DFT results

vdW-DF-cx predicts that Mg2SeTe (I-42d) (+1.2% biaxial strain in the (001) plane) has an E(ε) − E(0) of 0.905 meV per atom and a mean in-plane normal stress in the tension-positive convention of 0.410 GPa.